Computed values

In2GaPAs2 [Imm2] was studied in GGA-PBEsol, where its softest optical mode frequency at q = 0 (negative if unstable) equals 51.48 cm-1, its lattice thermal conductivity (κxx + κyy + κzz)/3 at 300 K equals 18.10 W/m-K and its mean phonon thermal conductivity κph at 300 K, excluding phonon-isotope scattering equals 18.17 W/m-K.

Within GAM, Tl₂SnTe (thallium tin telluride) [No. 122] is found to have a softest optical mode frequency at q = 0 (negative if unstable) of 16.51 cm-1.

LaCoPoO₆ [No. 149] was studied in r²SCAN, where its softest optical mode frequency at q = 0 (negative if unstable) equals 115.0 cm-1.

Within r²SCAN, RbLi₂SbBr₆ [No. 148] ((0001) in-plane biaxial strain of +1.6%) is found to have a softest optical mode frequency at q = 0 (negative if unstable) of 39.22 cm-1.

P2Se3 [P21/m] was studied in PET-OMAD-S (machine-learned potential), where its softest optical mode frequency at q = 0 (negative if unstable) equals 72.14 cm-1.

Within PET-OMAD-S (machine-learned potential), the Ta-V-Mo compound TaV₂Mo₅ [No. 139] is found to have a softest optical mode frequency at q = 0 (negative if unstable) of 140.1 cm-1.

Within PET-MAD-S 1.6 (machine-learned potential), TiPtSi (titanium platinum silicide) [No. 186] is found to have a softest optical mode frequency at q = 0 (negative if unstable) of 99.76 cm-1.

ordered Ga₀.₈Al₀.₂As₀.₂Sb₀.₈ [No. 160] was studied in GGA-PBEsol, where its softest optical mode frequency at q = 0 (negative if unstable) equals 33.19 cm-1, its lattice thermal conductivity (κxx + κyy + κzz)/3 at 300 K equals 17.10 W/m-K, its 300 K lattice thermal conductivity (LTC) transverse to the c axis equals 18.38 W/m-K and its mean phonon thermal conductivity κph at 300 K, excluding phonon-isotope scattering equals 17.39 W/m-K.

CuGePSe [No. 160] was studied in GGA-PBEsol, where its softest optical mode frequency at q = 0 (negative if unstable) equals 59.81 cm-1.

Within GGA-PBEsol, the Ca-Ir-Zn compound CaIrZn [No. 74] is found to have a softest optical mode frequency at q = 0 (negative if unstable) of 70.44 cm-1, a dimensionless electron–phonon coupling λel-ph of 0.712 and an electronic MFP λe (T = 300 K) of 3.338 nm.

Within DFT-LDA, CuC₂N₃ [No. 63] ((010) in-plane biaxial strain of +2%) (remark: doubtful: it relaxed to a cell whose proportions differ from the given one's by over 8%) is found to have a softest optical mode frequency at q = 0 (negative if unstable) of 15.48 cm-1.

Within PET-MAD-S 1.6 (machine-learned potential), Ag₂CdSnS₃Se [No. 8] is found to have a softest optical mode frequency at q = 0 (negative if unstable) of 30.86 cm-1.

Within GGA-PBEsol, SbAlO₂S [No. 99] is found to have a softest optical mode frequency at q = 0 (negative if unstable) of 56.79 cm-1, an average high-frequency dielectric constant of 8.028, a zero-frequency electronic refractive index (directional average) of 2.833 and a Δn (ne − no) of -0.696.

Within HISS+SOC, SrW₂O₆ (strontium tungsten oxide) [No. 12] ((001) in-plane biaxial strain of -1%) is found to have a softest optical mode frequency at q = 0 (negative if unstable) of 115.8 cm-1.

Cd₄SnSSe₄ [No. 160] (in the unit cell of Pb₄SnSSe₄) was studied in GGA-PBEsol, where its softest optical mode frequency at q = 0 (negative if unstable) equals -40.21 cm-1.

Y₄Bi₃Sb (yttrium bismuth antimonide) [No. 65] was studied in HSE, where its softest optical mode frequency at q = 0 (negative if unstable) equals 51.81 cm-1.

Within GGA-PBEsol, SrAl₂GaSi (strontium aluminum gallium silicide) [No. 107] is found to have a softest optical mode frequency at q = 0 (negative if unstable) of 105.5 cm-1.

Within PET-OMat-S (machine-learned potential), the Lu-Hf-Pd compound Lu₃HfPd₄ [No. 8] (+0.8% [001] uniaxial strain) is found to have a softest optical mode frequency at q = 0 (negative if unstable) of 48.64 cm-1.

NbMoSe₂Te₂ [No. 156] was studied in rVV10, where its softest optical mode frequency at q = 0 (negative if unstable) equals 19.64 cm-1.

Within MACE-MPA-0 (machine-learned potential), the Co-Cu-Al compound Co₃CuAl₂ [No. 99] (+3% biaxial strain parallel to (001), zero out-of-plane strain) is found to have a softest optical mode frequency at q = 0 (negative if unstable) of 109.5 cm-1.

Within GGA-PBEsol, TaInF6 [Fm-3m] is found to have a softest optical mode frequency at q = 0 (negative if unstable) of -29.67 cm-1, an average high-frequency dielectric constant of 2.128, a zero-frequency electronic refractive index (directional average) of 1.459 and a Δn (ne − no) of 0.000.

Sr2CrNbO6 [C2/m] was studied in PET-OMat-S+D3(BJ) (machine-learned potential) (remark: not the ground state), where its softest optical mode frequency at q = 0 (negative if unstable) equals 58.40 cm-1.

ordered PbZr₀.₅Ti₀.₅O₃ [No. 8] ((010) in-plane biaxial strain of -3%) was studied in HISS, where its softest optical mode frequency at q = 0 (negative if unstable) equals 28.01 cm-1.

Ag2SnCl6 [R-3] was studied in GGA-PBEsol, where its softest optical mode frequency at q = 0 (negative if unstable) equals 12.47 cm-1, its average high-frequency dielectric constant equals 3.559 and its zero-frequency electronic refractive index (directional average) equals 1.887.

Within r²SCAN, the Mo-Fe-Rh compound MoFe₂Rh [No. 139] (remark: doubtful) is found to have a softest optical mode frequency at q = 0 (negative if unstable) of 142.3 cm-1.

Within HISS, Ba₂LaRuO₆ (barium lanthanum ruthenium oxide) [No. 148] ((0001) in-plane biaxial strain of +1.5%) (remark: not the ground state) is found to have a softest optical mode frequency at q = 0 (negative if unstable) of 72.65 cm-1.

Within SevenNet-0 (machine-learned potential), Nb2IrZn [P4/mmm] (remark: doubtful: it relaxed to a cell whose proportions differ from the given one's by over 8%) is found to have a softest optical mode frequency at q = 0 (negative if unstable) of -134.2 cm-1.

ordered In₀.₇₅Al₀.₂₅P₀.₅As₀.₅ [No. 38] (+0.5% [001] uniaxial strain) was studied in r²SCAN, where its softest optical mode frequency at q = 0 (negative if unstable) equals 47.56 cm-1.

Within r2SCAN+rVV10, VWS₂Te₂ [No. 156] is found to have a softest optical mode frequency at q = 0 (negative if unstable) of 22.73 cm-1.

the Hf-W compound HfW₃ [No. 123] was studied in PET-OMAD-S (machine-learned potential), where its softest optical mode frequency at q = 0 (negative if unstable) equals 120.4 cm-1.

GaAl3P3Sb [Cm] was studied in PET-OMat-S (machine-learned potential), where its softest optical mode frequency at q = 0 (negative if unstable) equals 59.41 cm-1.

Ba2AgSb [R3m] was studied in GGA-PBEsol, where its softest optical mode frequency at q = 0 (negative if unstable) equals 50.68 cm-1.